{"formula": "rutile tin dioxide", "case": "fluorine dopant on an oxygen site", "xc": "DD-RSH-CAM", "nearest-neighbour distance d_NN of F (neighbour: Sn), charge +1 [Å]": 2.20, "off-centre displacement of the F atom at charge +1 [Å]": 0.02}